Simulation summary

LaNi2Au3 (P6/mmm) was studied in DFT-r2SCAN, where its electrons per atom (filled shells, La 5d) equals 2.1, its band centre from the Fermi level (filled shells, La 5d) equals -3.06 eV, its electrons per atom (filled shells, La 4f) equals 0.2, its band centre from the Fermi level (filled shells, La 4f) equals -2.00 eV, its electrons per atom (filled shells, Ni 3d) equals 9.0 and its band centre from the Fermi level (filled shells, Ni 3d) equals -1.24 eV.

ordered LaGa₀.₅Al₃.₅ (P4mm) was studied in DFT-r2SCAN, where its electrons per atom (filled shells, La 5d) equals 2.2, its band centre from the Fermi level (filled shells, La 5d) equals -2.45 eV, its electrons per atom (filled shells, La 4f) equals 0.2, its band centre from the Fermi level (filled shells, La 4f) equals -1.33 eV, its electrons per atom (filled shells, Ga 4s) equals 1.0 and its band centre from the Fermi level (filled shells, Ga 4s) equals -7.17 eV.

CrMn3Co4 (I4/mmm) was studied in DFT-r2SCAN, where its electrons per atom (filled shells, Cr 3d) equals 5.0, its band centre from the Fermi level (filled shells, Cr 3d) equals -3.02 eV, its electrons per atom (filled shells, Mn 3d) equals 5.8, its band centre from the Fermi level (filled shells, Mn 3d) equals -2.30 eV, its electrons per atom (filled shells, Co 3d) equals 7.8 and its band centre from the Fermi level (filled shells, Co 3d) equals -2.29 eV.

Cs2TeF6 (P63mc) was studied in DFT-r2SCAN, where its electrons per atom (filled shells, Cs 5p) equals 6.0, its band centre from the valence band top (filled shells, Cs 5p) equals -6.10 eV, its electrons per atom (filled shells, Te 5s) equals 1.6, its band centre from the valence band top (filled shells, Te 5s) equals -8.06 eV, its electrons per atom (filled shells, Te 5p) equals 1.5 and its band centre from the valence band top (filled shells, Te 5p) equals -5.41 eV.

Sr₃Zn₃Si₂ (Cmcm) was studied in DFT-r2SCAN, where its electrons per atom (filled shells, Zn 3d) equals 10, its band centre from the Fermi level (filled shells, Zn 3d) equals -7.36 eV, its electrons per atom (filled shells, Si 3p) equals 4.2 and its band centre from the Fermi level (filled shells, Si 3p) equals -1.98 eV.

Within DFT-r2SCAN, La₂Mg₄RhAu (Amm2) is found to have an electrons per atom (filled shells, Au 5d) of 9.7 and a band centre from the Fermi level (filled shells, Au 5d) of -5.25 eV.

Within DFT-r2SCAN, La₂Al₂GeS₈ (Cmc2₁) is found to have an electrons per atom (filled shells, Ge 4p) of 2.1, an electrons per atom (filled shells, S 3p) of 4.7 and a band centre from the valence band top (filled shells, S 3p) of -2.25 eV.

Within DFT-r2SCAN, Zr₄NiSn (P4/mcc) is found to have an electrons per atom (filled shells, Sn 5p) of 3.0 and a band centre from the Fermi level (filled shells, Sn 5p) of -2.85 eV.

Al₉CrO₁₂(BO₃)₂ (P1) was studied in r2SCAN+U, where its electrons per atom (filled shells, Al 3p) equals 0.7, its band centre from the valence band top (filled shells, Al 3p) equals -4.66 eV, its electrons per atom (filled shells, Cr 3d) equals 4.1, its band centre from the valence band top (filled shells, Cr 3d) equals -1.96 eV, its electrons per atom (filled shells, B 2p) equals 1.0 and its band centre from the valence band top (filled shells, B 2p) equals -5.81 eV.

Cr₂MnIrN (Pmm2) was studied in DFT-r2SCAN, where its electrons per atom (filled shells, N 2p) equals 4.3 and its band centre from the Fermi level (filled shells, N 2p) equals -5.90 eV.

Within DFT-r2SCAN, La₃CrWO₆S₃ (P6₃/m) is found to have an electrons per atom (filled shells, La 5d) of 1.2, a band centre from the valence band top (filled shells, La 5d) of -3.70 eV, an electrons per atom (filled shells, La 4f) of 0.2, a band centre from the valence band top (filled shells, La 4f) of -2.63 eV, an electrons per atom (filled shells, Cr 3d) of 4.7 and a band centre from the valence band top (filled shells, Cr 3d) of -2.08 eV.

Within DFT-r2SCAN, Pb₂Rh₂O₇ (Fd3̄m) is found to have an electrons per atom (filled shells, O 2p) of 4.8 and a band centre from the valence band top (filled shells, O 2p) of -3.81 eV.

AgIn₂S₄ (Fd3̄m) was studied in DFT-r2SCAN, where its electrons per atom (filled shells, Ag 4d) equals 9.7, its band centre from the Fermi level (filled shells, Ag 4d) equals -3.26 eV, its electrons per atom (filled shells, In 5s) equals 0.9, its band centre from the Fermi level (filled shells, In 5s) equals -5.83 eV, its electrons per atom (filled shells, In 5p) equals 1.6 and its electrons per atom (filled shells, S 3p) equals 4.7.

Mn(C₄H₄N₂)₂(SeCN)₂ (C2/m) was studied in r2SCAN+rVV10, where its electrons per atom (filled shells, Mn 3d) equals 5.2, its band centre from the valence band top (filled shells, Mn 3d) equals -2.09 eV, its electrons per atom (filled shells, C 2p) equals 2.4, its band centre from the valence band top (filled shells, C 2p) equals -6.04 eV, its electrons per atom (filled shells, N 2p) equals 3.4 and its band centre from the valence band top (filled shells, N 2p) equals -5.21 eV.

Within DFT-r2SCAN, ordered Sr₀.₅Ca₀.₅Si₂ (P3̄m1) is found to have an electrons per atom (filled shells, Si 3p) of 3.2 and a band centre from the Fermi level (filled shells, Si 3p) of -3.77 eV.

La₃Ag₂Zn₂Si₄ (Immm) was studied in DFT-r2SCAN, where its electrons per atom (filled shells, La 5d) equals 2.3, its band centre from the Fermi level (filled shells, La 5d) equals -2.53 eV, its electrons per atom (filled shells, La 4f) equals 0.2, its band centre from the Fermi level (filled shells, La 4f) equals -1.92 eV, its electrons per atom (filled shells, Ag 4d) equals 9.7 and its band centre from the Fermi level (filled shells, Ag 4d) equals -5.72 eV.